SnGaAu2Sr (P4/nmm, tetragonal) / DFT (r2SCAN) / magnitude of e²qQ/h at the Ga site 10.4 MHz / max. NQR freq. (Ga) 5.20 MHz / V_zz at the Sn nucleus -13.9 ×10²¹ V/m² / EFG asymmetry (Sn) 0.00
HgVAsO6 (P312) / DFT (r2SCAN) / density-of-states mass of conduction electrons 1.4 m₀ / CB effective density of states at 300 K 4e+19 cm^-3 / spacing of the two lowest CBs 0.78 eV / hole mass 1.0 m₀ / m*_DOS,h 1.6 m₀ / effective DOS N_v (T = 300 K) 5.3e+19 cm^-3
Tl2MnTe2 (Ibam) / r2SCAN+rVV10 / c-axis hole mass m_h,c 0.59 m₀ / hole effective mass along a 0.74 m₀ / hole effective mass along the b axis 2.1 m₀
Ga2SrI6 (R3, rhombohedral) / r2SCAN+rVV10 / electron band mass 1.40 m₀
Li2In2GeS6 (Cc) / DFT (r2SCAN) / B_0 29 GPa
AlSrB3O7 (Cmme, orthorhombic) / r2SCAN shifted to the HSE06 gap / long-wavelength limit of the optical refractive index n_∞ 1.70 / electronic contribution to the dielectric constant 2.89 / index of refraction at 589 nm 1.71 / birefringence Δn at long wavelengths 0.006 / birefringence (λ = 589 nm) 0.005 / Abbe coefficient 100
In5Zn2Sr (Immm, orthorhombic) / DFT (r2SCAN) / magnitude of e²qQ/h at the Zn site 5.10 MHz / max. NQR freq. (Zn) 1.42 MHz
MoWO6 (R3m, rhombohedral) / DFT (r2SCAN) / electron effective mass in the ab plane 1.4 m₀ / electron effective mass along the c axis 1.3 m₀
Sr2CuGe2 (C2/m) / DFT (r2SCAN) / elastic stiffness constant C46 -5.3 GPa
CuYS2 (P2/m, monoclinic) / DFT (r2SCAN) / electron band mass 0.51 m₀
RhCa2P (R3m, rhombohedral) / r2SCAN+rVV10 / density of electronic states at ε_F 0.61 per eV per atom
In6Cu4Y (I-42m, tetragonal) / DFT (r2SCAN) / V_zz at the Y nucleus 2.72 ×10²¹ V/m² / EFG asymmetry (Y) 0.00 / V_zz at the Cu nucleus -1.91 ×10²¹ V/m² / EFG asymmetry (Cu) 0.64 / magnitude of e²qQ/h at the Cu site 10.2 MHz / max. NQR freq. (Cu) 5.43 MHz
Ti2NbRh (P4/mmm) / DFT (r2SCAN) / small-sphere absorption in water over the 400–700 nm range 13 μm²/μm³ / small-sphere absorption in water over the 700–1350 nm range 3.7 μm²/μm³
CuRhMn2 (Pmm2, orthorhombic) / r2SCAN with spin–orbit coupling / μ_orb of Rh (spins ∥ a) -0.007 Bohr magnetons / μ_orb of Cu (spins ∥ a) 0.005 Bohr magnetons / Rh orbital moment for magnetization along the b axis 0.007 Bohr magnetons / Cu orbital moment for magnetization along the b axis 0.005 Bohr magnetons
NiAsO3 (P1, triclinic) / r2SCAN+U / modulus of rigidity (G) 48.7 GPa / Young's modulus E 126 GPa / lateral contraction ratio ν 0.29 / density ρ 5.02 g cm⁻³ / bulk modulus (K) 89.4 GPa / A^U 0.93
C10H4BrFO3 (P2_12_12_1, orthorhombic) / r2SCAN+rVV10 / heat of formation -0.29 eV/atom